First-principles data

According to r2SCAN, ordered EuCd0.5Zn0.5 in No. 225 has a crystal density of 7.17 g/cm^3, a cohesive energy of the solid of 2.05 eV/atom and a density of states at the Fermi level of 0.69 per eV per atom.
According to vdW-DF-cx, Tl2AuTaSe4 in No. 5 has an average volume per atom of 27.6 Å³/atom.
According to HSE06, Rb2OsO4 in No. 189 has an average volume per atom of 18.1 Å³/atom.
At the r2SCAN level, CsCdNbS4 in No. 82 shows an enthalpy of formation of -1.13 eV/atom.
At the PBE level, Li3Sr4Ag in No. 229 shows a total magnetic moment per atom of 0.00 Bohr magnetons per atom.
According to r²SCAN+U+rVV10, KTiCl3 in No. 12 has a computed bandgap energy of 2.16 eV.
According to r2SCAN, Hf2Ni3Si in P63/mmc has an average volume per atom of 13.7 Å³/atom.
At the r²SCAN+U level, BaFeSiO4 in No. 9 shows a maximum local magnetic moment of 3.28 μB, a magnetic polarization J of 0.00 T and a ferromagnetic stabilization energy relative to the lowest competing magnetic order of -1 meV per magnetic atom.
According to r²SCAN+rVV10, Na2AgSb in No. 63 has a K_0 of 28 GPa.
At the r²SCAN+D4 level, antimony oxybromide in No. 129 shows a crystal density of 6.01 g/cm^3 and a formation energy ΔE_cp relative to the most competing phases of 44 meV atom⁻¹.
At the PBE level, beryllium silicon nitride in No. 26 shows a crystal density of 3.20 g/cm^3, a formation energy ΔE_cp relative to the most competing phases of 3 meV atom⁻¹ and a cohesive energy of the solid of 5.90 eV/atom. Experimentally, BeSiN2 (wurtzite, P63mc) has a density of 3.24 g/cm³ (calculated from lattice parameters, X-ray).
According to r²SCAN+rVV10, niobium oxynitride in No. 59 has a crystal density of 5.73 g/cm^3 and a cohesive energy of the solid of 6.70 eV/atom.